According to r2SCAN meta-GGA, monoclinic Ag6Ga5 (C2/m, No. 12) has a bare intraband plasma frequency ħω_p of 6.42 eV, a minimum unscreened ħω_p over polarizations of 4.95 eV, an energy of the lowest plasmon mode of 11.06 eV, a localized surface plasmon resonance quality factor −ε1/ε2 at 633 nm of 1.4, a solar absorptivity of the opaque material of 19 % and a visible light transmittance of a 10 nm film of 19 %.